First-principles data

LAK on r2SCAN geometries gives an O atom (neighbours Ga at 1.84 Å (which has 4 O), Zn at 1.87 Å (4 O), In at 2.12 Å (5 O); 3.0 Å from the defect) at interstitial H (charge -1; as H on metal; nearest metals In at 1.8 Å, In at 2.8 Å, Zn at 2.9 Å, Ga at 3.2 Å and In at 3.2 Å) in amorphous multicomponent oxide with In, Ga and Zn cations in a mole ratio of 10:1:1 (remark: such values missed their lab check; a learned potential made the glass; usually not the lowest form at this charge; includes a lasting rearrangement of the glass) a quadrupole coupling C_Q of ¹⁷O of 4.27 MHz and a field-gradient asymmetry η of 0.29. r²SCAN gives an O atom (bonded to 2 Ga and 1 Zn; 3.69 Å from the defect) at an O vacancy (charge +2; the missing O was bonded to 2 Ga and 1 Zn; nearest metals Ga at 2.0 Å, Zn at 2.1 Å, Zn at 2.7 Å, Ga at 3.2 Å and Ga at 3.2 Å) in amorphous multicomponent oxide with In, Ga and Zn cations in a mole ratio of 2:3:1 (remark: such values missed their lab check; a learned potential made the glass; includes a lasting rearrangement of the glass) a quadrupole coupling C_Q of ¹⁷O of 3.80 MHz and a field-gradient asymmetry η of 0.88. r²SCAN predicts that an O atom (bonded to 3 Zn; 2.85 Å from the defect) at an O vacancy holding one H (charge +1; as H on metal; the missing O was bonded to 2 In and 2 Zn; nearest metals Zn at 1.8 Å, In at 2.0 Å, In at 2.5 Å, Zn at 2.7 Å and In at 3.5 Å) in amorphous multicomponent oxide with In, Ga and Zn cations in a mole ratio of 2:1:3 (remark: such values missed their lab check; a learned potential made the glass) has a quadrupole coupling C_Q of ¹⁷O of -3.37 MHz and a field-gradient asymmetry η of 0.89. HSE06 on r2SCAN geometries gives an O atom (bonded to 3 In and 1 Zn; to 1 In and 2 Zn without the defect; 2.65 Å from the defect) at interstitial H (charge -1; as H on metal; nearest metals Zn at 1.7 Å, In at 1.9 Å, Zn at 2.8 Å, Zn at 3.0 Å and Zn at 3.4 Å) in amorphous In-Zn oxide (In:Zn = 2:1) (remark: such values missed their lab check; a learned potential made the glass; usually not the lowest form at this charge; includes a lasting rearrangement of the glass) a quadrupole coupling C_Q of ¹⁷O of -2.11 MHz. LAK on r2SCAN geometries predicts that an O atom (bonded to 2 In and 1 Ga; 3.86 Å from the defect) at an O vacancy (charge 0; the missing O was bonded to 2 In and 2 Zn; nearest metals In at 1.7 Å, Zn at 1.7 Å, In at 2.4 Å, Zn at 2.7 Å and Zn at 3.1 Å) in amorphous multicomponent oxide with In, Ga and Zn cations in a mole ratio of 5:1:6 (remark: such values missed their lab check; a learned potential made the glass) has a quadrupole coupling C_Q of ¹⁷O of 3.79 MHz. LAK on r2SCAN geometries gives an O atom (bonded to 2 Ga and 1 Zn; to 2 Ga and 2 Zn without the defect; 2.90 Å from the defect) at an O vacancy (charge 0; the missing O was bonded to 2 Ga and 1 Zn; nearest metals Ga at 1.4 Å, Ga at 1.6 Å, Zn at 2.4 Å, Ga at 3.1 Å and Ga at 3.3 Å) in a-Ga-Zn-O (cation ratio Ga:Zn = 2:1) (remark: such values missed their lab check; a learned potential made the glass) a quadrupole coupling C_Q of ¹⁷O of 4.03 MHz. HSE06 on r2SCAN geometries gives an O atom (bonded to 1 In and 3 Zn at 1.96 to 2.11 Å) in a-In-Zn-O (cation ratio In:Zn = 1:2) (defect-free, quenched sample 4) (remark: such values missed their lab check; a learned potential made the glass) a quadrupole coupling C_Q of ¹⁷O of 2.23 MHz. r²SCAN predicts that an O atom (bonded to 1 In and 2 Ga; 3.71 Å from the defect) at an O vacancy (charge +2; the missing O was bonded to 1 In and 2 Ga; nearest metals Ga at 2.0 Å, Ga at 2.1 Å, In at 2.2 Å, Ga at 3.3 Å and Ga at 3.5 Å) in a-In-Ga-O (cation ratio In:Ga = 1:2) (remark: such values missed their lab check; a learned potential made the glass) has a quadrupole coupling C_Q of ¹⁷O of 5.34 MHz and a field-gradient asymmetry η of 0.33. LAK on r2SCAN geometries gives an O atom (neighbours In at 2.15 Å (which has 6 O), In at 2.16 Å (5 O), In at 2.18 Å (6 O), In at 2.31 Å (5 O); 2.44 Å from the defect) at an O vacancy holding one H (charge +1; as H on metal; the missing O was bonded to 4 In; nearest metals In at 2.1 Å, In at 2.2 Å, In at 2.2 Å, In at 2.4 Å and In at 3.8 Å) in a-In-Zn-O (cation ratio In:Zn = 5:1) (remark: such values missed their lab check; a learned potential made the glass; includes a lasting rearrangement of the glass) a quadrupole coupling C_Q of ¹⁷O of 2.19 MHz and a field-gradient asymmetry η of 0.36. HSE06 on r2SCAN geometries gives an O atom (bonded to 3 Ga; 2.83 Å from the defect) at an O vacancy holding one H (charge +1; as H on metal; the missing O was bonded to 1 In, 2 Ga and 1 Zn; nearest metals Ga at 1.8 Å, Zn at 2.1 Å, Ga at 2.3 Å, In at 2.4 Å and Ga at 3.5 Å) in amorphous multicomponent oxide with In, Ga and Zn cations in a mole ratio of 1:4:1 (remark: such values missed their lab check; a learned potential made the glass) a quadrupole coupling C_Q of ¹⁷O of 5.12 MHz. HSE06 on r2SCAN geometries gives an O atom (bonded to 2 Ga and 1 Zn; 2.86 Å from the defect) at an O vacancy (charge 0; the missing O was bonded to 2 Ga and 1 Zn; nearest metals Ga at 1.4 Å, Zn at 1.8 Å, Ga at 2.0 Å, Zn at 3.1 Å and Zn at 3.2 Å) in amorphous Ga-Zn oxide (Ga:Zn = 1:1) (remark: such values missed their lab check; a learned potential made the glass) a quadrupole coupling C_Q of ¹⁷O of 4.25 MHz. HSE06 on r2SCAN geometries predicts that an O atom (bonded to 2 In and 1 Ga at 1.86 to 2.16 Å) in amorphous multicomponent oxide with In, Ga and Zn cations in a mole ratio of 3:2:1 (defect-free, quenched sample 3) (remark: such values missed their lab check; a learned potential made the glass) has a quadrupole coupling C_Q of ¹⁷O of 5.24 MHz. LAK on r2SCAN geometries gives an O atom (bonded to 1 Ga and 3 Zn; 3.81 Å from the defect) at interstitial H (charge +1; as a hydroxyl; nearest metals Ga at 2.5 Å, Zn at 2.5 Å, Zn at 2.8 Å, Ga at 3.0 Å and Zn at 3.3 Å) in a-Ga-Zn-O (cation ratio Ga:Zn = 1:2) (remark: such values missed their lab check; a learned potential made the glass; includes a lasting rearrangement of the glass) a quadrupole coupling C_Q of ¹⁷O of 3.28 MHz. LAK on r2SCAN geometries gives an O atom (bonded to 2 In and 1 Zn; to 3 In and 1 Zn without the defect; 3.06 Å from the defect) at an O vacancy (charge +2; the missing O was bonded to 1 In and 2 Ga; nearest metals Ga at 1.7 Å, Ga at 2.2 Å, In at 2.3 Å, Zn at 3.1 Å and In at 3.3 Å) in amorphous In-Ga-Zn oxide (In:Ga:Zn = 2:1:1) (remark: such values missed their lab check; a learned potential made the glass; includes a lasting rearrangement of the glass) a quadrupole coupling C_Q of ¹⁷O of 1.66 MHz. LAK on r2SCAN geometries gives an O atom (bonded to 3 In and 1 Zn; 2.77 Å from the defect) at an O vacancy holding two H (charge +2; as one H on metal and a hydroxyl; the missing O was bonded to 3 In and 1 Zn; nearest metals In at 2.1 Å, In at 2.3 Å, Zn at 2.3 Å, In at 2.6 Å and Ga at 3.3 Å) in amorphous multicomponent oxide with In, Ga and Zn cations in a mole ratio of 4:1:1 (remark: such values missed their lab check; a learned potential made the glass) a quadrupole coupling C_Q of ¹⁷O of 2.10 MHz. HSE06 on r2SCAN geometries predicts that an O atom (bonded to 1 Ga and 2 Zn; 2.41 Å from the defect) at interstitial H (charge -1; as H on metal; nearest metals Ga at 1.7 Å, Zn at 1.8 Å, Zn at 2.3 Å, Ga at 2.4 Å and Ga at 3.5 Å) in amorphous multicomponent oxide with In, Ga and Zn cations in a mole ratio of 1:1:2 (remark: such values missed their lab check; a learned potential made the glass; usually not the lowest form at this charge) has a quadrupole coupling C_Q of ¹⁷O of 3.56 MHz. LAK on r2SCAN geometries predicts that an O atom (bonded to 3 Ga; 2.63 Å from the defect) at interstitial H (charge -1; as H on metal; nearest metals Ga at 1.5 Å, Ga at 2.5 Å, Ga at 2.8 Å, Ga at 3.0 Å and Ga at 3.2 Å) in Ga2O3 (amorphous) (remark: such values missed their lab check; a learned potential made the glass; usually not the lowest form at this charge; includes a lasting rearrangement of the glass) has a quadrupole coupling C_Q of ¹⁷O of 3.26 MHz. r²SCAN predicts that an O atom (bonded to 1 In and 2 Ga; 2.90 Å from the defect) at an O vacancy (charge +2; the missing O was bonded to 3 Ga; nearest metals Ga at 1.7 Å, Ga at 2.1 Å, Ga at 2.2 Å, Ga at 2.5 Å and Ga at 3.3 Å) in amorphous In-Ga oxide (In:Ga = 1:5) (remark: such values missed their lab check; a learned potential made the glass) has a quadrupole coupling C_Q of ¹⁷O of 5.57 MHz and a field-gradient asymmetry η of 0.77. r²SCAN gives an O atom (bonded to 2 In and 1 Ga; 3.13 Å from the defect) at an O vacancy holding one H (charge -1; as H on metal; the missing O was bonded to 2 In and 2 Ga; nearest metals Ga at 2.3 Å, In at 2.3 Å, Ga at 2.5 Å, In at 2.7 Å and Ga at 2.8 Å) in a-In-Ga-O (cation ratio In:Ga = 1:1) (remark: such values missed their lab check; a learned potential made the glass; it may ionize in a larger cell; metals trap two of the electrons, and in HSE06 such forms are almost never as stable as charge +1) a quadrupole coupling C_Q of ¹⁷O of 6.16 MHz and a field-gradient asymmetry η of 0.22. r²SCAN predicts that an O atom (bonded to 3 Ga at 1.86 to 1.89 Å) in amorphous multicomponent oxide with In, Ga and Zn cations in a mole ratio of 1:2:1 (defect-free, quenched sample 5) (remark: such values missed their lab check; a learned potential made the glass) has a quadrupole coupling C_Q of ¹⁷O of 5.67 MHz and a field-gradient asymmetry η of 0.38. HSE06 on r2SCAN geometries gives an O atom (bonded to 1 In and 3 Zn; 2.55 Å from the defect) at an O vacancy with one H 3.5 Å away (charge -1; as H on metal; the missing O was bonded to 1 In and 3 Zn; the metals nearest to the vacant site are Zn at 1.5 Å, Zn at 2.0 Å, Zn at 2.1 Å, In at 2.1 Å and In at 3.5 Å) in amorphous In-Zn oxide (In:Zn = 1:3) (remark: such values missed their lab check; a learned potential made the glass; it may ionize in a larger cell; metals trap two of the electrons, and in HSE06 such forms are almost never as stable as charge +1) a quadrupole coupling C_Q of ¹⁷O of 3.19 MHz. HSE06 on r2SCAN geometries predicts that an O atom (bonded to 1 In and 3 Zn; 3.80 Å from the defect) at an O vacancy (charge 0; the missing O was bonded to 2 In and 2 Zn; nearest metals In at 1.7 Å, Zn at 1.9 Å, Zn at 2.1 Å, In at 2.9 Å and Zn at 3.2 Å) in a-In-Zn-O (cation ratio In:Zn = 1:5) (remark: such values missed their lab check; a learned potential made the glass; it may ionize in a larger cell) has a quadrupole coupling C_Q of ¹⁷O of 2.72 MHz. r²SCAN predicts that an O atom (bonded to 2 In, 1 Ga and 1 Zn at 2.00 to 2.43 Å) in amorphous multicomponent oxide with In, Ga and Zn cations in a mole ratio of 2:1:2 (defect-free, quenched sample 6) (remark: such values missed their lab check; a learned potential made the glass) has a quadrupole coupling C_Q of ¹⁷O of -3.58 MHz and a field-gradient asymmetry η of 0.67. LAK on r2SCAN geometries gives an O atom (bonded to 3 In and 1 Ga; 3.24 Å from the defect) at interstitial H (charge -1; as a hydroxyl; nearest metals In at 2.5 Å, In at 2.6 Å, In at 2.8 Å, In at 3.0 Å and In at 3.3 Å) in amorphous In-Ga oxide (In:Ga = 3:1) (remark: such values missed their lab check; a learned potential made the glass; it may ionize in a larger cell; metals trap two of the electrons, and in HSE06 such forms are almost never as stable as charge +1) a quadrupole coupling C_Q of ¹⁷O of -1.55 MHz.